Calculated properties

Within r2SCAN+rVV10, AlCl3 adsorbed on the bare (0001) facet of Ru (coverage 0.99 per nm², intact) (remark: at best metastable, as a reacted form is lower in r2SCAN+rVV10) is found to have a shortest bond from adsorbate Al to surface Ru of 2.49 angstrom, a shortest bond from adsorbate Cl to surface Ru of 2.46 angstrom and a largest Al-Cl bond length change, adsorbed minus free molecule of 0.212 angstrom.